{"formula": "monoclinic BiSc6Se3", "sg": "P21/m", "xc": "PBEsol", "remark": "without LO-TO splitting", "maximum zone-center phonon frequency (no LO-TO splitting) [1/cm]": 299}